RPBE predicts that a Si dangling bond (backed by two O and one Si) near the interface of SiO2 on Si(110) (1.4 Å into the amorphous SiO2 from interface 1, total charge 0, reaction: Si-Cl + H2O → Si-OH + HCl) (remark: one path at one site in one model; not checked against measurements) has a reaction energy (final less initial state) of -0.10 eV. HSE06 predicts that missing O atom near the interface of amorphous La₂O₃ with amorphous SiO₂ (1.2 Å into the amorphous SiO2 from interface 1, total charge 0, reaction: Si-Si + H2O → Si-OH + H-Si) (remark: one path at one site in one model; the reactants have a lower arrangement; not checked against measurements) has a reaction energy (final less initial state) of -1.43 eV. HSE06 gives regular Si–O bond near the interface between amorphous SiO₂ and amorphous HfO₂ on top of it (1.3 Å into the amorphous SiO2 from interface 1, total charge 0, reaction: among the atoms of Si-O + HCl, a step that breaks Cl-H and forms O-H and Si-Cl) (remark: one path at one site in one model; not checked against measurements) a reaction energy (final less initial state) of 2.46 eV.